Compound & Space group & Method & Result \\
\hline
SnHgNa$_2$Se$_3$S & P1 & DFT (r2SCAN) & average volume per atom 30 Å³/atom \\
AlNbO4 & Pnc2 & SevenNet-l3i5 (machine-learned potential) & lowest optical-branch frequency at the BZ center (negative for an imaginary mode) 120.3 cm^-1 \\